Computed values

* tetragonal F6HfRb2 (P42/mnm): DFT-r2SCAN nearest neighbours (Hf–F) 2.01 Å, nearest neighbours (Rb–F) 2.74 Å
* HfPtAl5 (P4/mmm): DFT-r2SCAN absorption of a small sphere in water (400 to 700 nm) 15 μm²/μm³, absorption of a small sphere in water (700 to 1350 nm) 5.2 μm²/μm³
* monoclinic Ga7Mg2Zn2 (C2/m): DFT-r2SCAN mean Bader charge (Mg) 1.53 e, mean Bader charge (Zn) -0.72 e, mean Bader charge (Ga) -0.23 e
* monoclinic Ga2InZn (P21/m): DFT-r2SCAN permittivity at 633 nm (ε1) -42, permittivity at 633 nm (ε2) 28
* orthorhombic Cr3RuV4 (Pmmm): DFT-r2SCAN nearest neighbours (V–Cr) 2.52 Å, nearest neighbours (V–Ru) 2.57 Å
* trigonal Cs3H8NaZn2 (P-3m1): DFT-r2SCAN hole mass (in the ab plane) 6.4 m_e, hole mass (along c) 0.60 m_e
* hexagonal Al4Ca3Si2 (P-62m): DFT-r2SCAN mean interband ε2 from 800 to 2500 nm 23
* monoclinic AgLa6Zn3 (P21/m): DFT-r2SCAN volume 28.1 Å³/atom